DFT results

Compound; Symmetry; Case; Functional; Remark; Result
indium gallium zinc oxide; P2/m; O–Al defect pair (Oᵢ–Al_Ga), Ga and Zn ordered in rows, charge +1, spin 1/2, about Cs symmetry, nucleus: O with 1 O at 1.31 Å and 2 In at 2.27 Å, part of the defect, 1.31 Å from the atom with the most spin; r2SCAN on HSE06 geometries; -; "e²qQ/h for ¹⁷O 15.5 MHz; site spin magnetisation (Voronoi-cell integration) 0.398 electrons"
alpha-quartz silicon(IV) oxide; P3₂21; missing Si atom, charge -1, spin 1/2, about C1 symmetry, nucleus: O with 2 Si at 1.61 Å, 2.5 Å from the atom with the most spin; r2SCAN on HSE06 geometries; this charge is never the stable one; "e²qQ/h for ¹⁷O -5.18 MHz; site spin magnetisation (Voronoi-cell integration) 0.047 electrons"
m-hafnium dioxide; -; Hf-site Cr, charge -2, spin 2, about C1 symmetry, nucleus: O with 3 Hf at 2.06 to 2.15 Å, 2.71 Å from the atom with the most spin; HSE06 hybrid DFT; the sign means little, as η is near 1; "e²qQ/h for ¹⁷O -0.63 MHz; EFG asymmetry parameter η 0.93"
baddeleyite (zirconium oxide); -; oxygen divacancy (v_O–v_O), charge +1, spin 1/2, on the O site with 4 Zr at a mean 2.21 Å and the O site with 3 Zr at a mean 2.09 Å, about C1 symmetry, nucleus: O with 3 Zr at 2.06 to 2.12 Å, 3.63 Å from the atom with the most spin; r2SCAN on HSE06 geometries; -; "e²qQ/h for ¹⁷O 0.82 MHz; site spin magnetisation (Voronoi-cell integration) 0.039 electrons"
hafnium(IV) silicate; I4₁/amd; Si-site P, charge -2, spin 1/2, about C1 symmetry, nucleus: O with 1 Si at 1.67 Å and 2 Hf at 2.10 to 2.12 Å, 2.72 Å from the atom with the most spin; r2SCAN on HSE06 geometries; this charge is never the stable one; "e²qQ/h for ¹⁷O -2.19 MHz; site spin magnetisation (Voronoi-cell integration) 0.013 electrons"
rutile (titanium(IV) oxide); -; missing O atom, charge 0, spin 1, about C1 symmetry, nucleus: O with 3 Ti at 1.87 to 2.03 Å, 2.03 Å from the atom with the most spin, the higher in isotropic coupling's size of 2 such; r2SCAN on HSE06 geometries; -; "e²qQ/h for ¹⁷O 1.24 MHz; site spin magnetisation (Voronoi-cell integration) 0.009 electrons"
zinc monoxide; -; Zn-site As, charge +2, spin 1/2, about C3v symmetry, nucleus: O with 1 As at 1.79 Å and 3 Zn at 2.16 Å, 1.79 Å from the atom with the most spin; r2SCAN on HSE06 geometries; this charge is never the stable one; "e²qQ/h for ¹⁷O -6.29 MHz; site spin magnetisation (Voronoi-cell integration) 0.057 electrons"
ordered Hf₀.₅Zr₀.₅O₂; Pc; missing Zr atom, polar orthorhombic phase, Hf and Zr in alternate (001) planes, charge -3, spin 1/2, about C1 symmetry, nucleus: O with 2 Hf at 2.16 to 2.28 Å, 2 Zr at 2.17 to 2.28 Å and 1 O at 2.20 Å, 2.2 Å from the atom with the most spin; r2SCAN on HSE06 geometries; this charge is never the stable one; "e²qQ/h for ¹⁷O -2.58 MHz; site spin magnetisation (Voronoi-cell integration) 0.184 electrons"
rutile SnO2; P42/mnm; N on O's site, charge 0, spin 1/2, about C2v symmetry, nucleus: O with 3 Sn at 2.06 to 2.07 Å, 2.93 Å from the atom with the most spin, mean of 4 alike, the lower in isotropic coupling's size of 2 such; r2SCAN on HSE06 geometries; -; "e²qQ/h for ¹⁷O 6.22 MHz; site spin magnetisation (Voronoi-cell integration) 0.007 electrons"
Si2N2O; Cmc21; N on O's site next to interstitial H, charge +1, spin 1/2, about Cs symmetry, nucleus: O with 2 Si at 1.61 to 1.63 Å, 4.97 Å from the atom with the most spin, mean of 2 alike; r2SCAN on HSE06 geometries; -; "e²qQ/h for ¹⁷O -4.97 MHz; site spin magnetisation (Voronoi-cell integration) 0.008 electrons"
bixbyite indium sesquioxide; -; In-site Co, charge 0, spin 2, on the In site with 6 O at a mean 2.18 Å, about S6 symmetry, nucleus: O with 1 Co at 2.06 Å and 3 In at 2.16 to 2.23 Å, 2.06 Å from the atom with the most spin, mean of 6 alike; r2SCAN on HSE06 geometries; the sign means little, as η is near 1; e²qQ/h for ¹⁷O 1.62 MHz
C-type yttrium(III) oxide; -; O-site N, charge 0, spin 1/2, about C1 symmetry, nucleus: O with 4 Y at 2.26 to 2.32 Å, 2.94 Å from the atom with the most spin; r2SCAN on HSE06 geometries; -; "e²qQ/h for ¹⁷O -0.96 MHz; site spin magnetisation (Voronoi-cell integration) 0.023 electrons"